Calculated properties

orthorhombic Y2FrF7 (No. 65), S(F) defect (site 2 of 3), 1 in 21 by r2SCAN+D3(BJ) => total spin moment per cell 1 Bohr magnetons, maximum local spin moment 0.769 Bohr magnetons
monoclinic AlIn2P3 (No. 6), P(i)⁰ defect, 24-atom cell by HSE06 (remark: doubtful) => total spin moment per cell 0.500 Bohr magnetons, maximum local spin moment 0.135 Bohr magnetons
tetragonal Cu2SrO4 (No. 88), Pt(Cu) defect, 1 in 8 by TM => total spin moment per cell 0.999 Bohr magnetons, maximum local spin moment 0.457 Bohr magnetons
trigonal Sn4ZrS4Se6 (No. 156), Vac(Se)⁰ defect (site 5 of 6), 45-atom cell by rVV10 (remark: doubtful: the moment doesn't fit the electron count, so bands are partly filled on this k-mesh) => total spin moment per cell 1.624 Bohr magnetons, maximum local spin moment 0.277 Bohr magnetons
trigonal TiP2O6F2 (No. 147), Si(P) defect, 1 in 6 by rVV10 (remark: doubtful: the moment doesn't fit the electron count, so bands are partly filled on this k-mesh) => total spin moment per cell 0.556 Bohr magnetons, maximum local spin moment 0.032 Bohr magnetons
Al2B2P3Sb (R3m), neutral P vacancy (site 3 of 3), 32-atom cell by r²SCAN => total spin moment per cell 1.001 Bohr magnetons, maximum local spin moment 0.332 Bohr magnetons
trigonal Ba3MnNb2O9 (barium manganese niobate) (No. 164), Vac(O)⁰ defect (next to 2 Nb), 30-atom cell by r²SCAN => total spin moment per cell 10 Bohr magnetons, maximum local spin moment 4.255 Bohr magnetons
ilmenite-type zinc metasilicate, Cu(Si) defect, 1 in 8 by r²SCAN => total spin moment per cell 1 Bohr magnetons, maximum local spin moment 0.595 Bohr magnetons
tetragonal AlTlLi2Se4 (No. 82), Vac(Li)⁰ defect (site 1 of 2), 32-atom cell by PBEsol (remark: doubtful: the moment doesn't fit the electron count, so bands are partly filled on this k-mesh) => total spin moment per cell 0.853 Bohr magnetons, maximum local spin moment 0.094 Bohr magnetons
hexagonal ordered VCl1.5Br1.5 (No. 189), Ti(V) defect, 16.7% Ti by HSE06+D3(BJ) => total spin moment per cell 11 Bohr magnetons, maximum local spin moment 2.073 Bohr magnetons
Ti8CN4 (R-3m), Mn substituting for Ti (3-fold site), 1 in 16 by HSE06 => total spin moment per cell 3.196 Bohr magnetons, maximum local spin moment 3.861 Bohr magnetons
trigonal ZnMnBaF6 (No. 149), Xe(i)⁰ defect, 27-atom cell by SCAN => total spin moment per cell 15 Bohr magnetons, maximum local spin moment 4.596 Bohr magnetons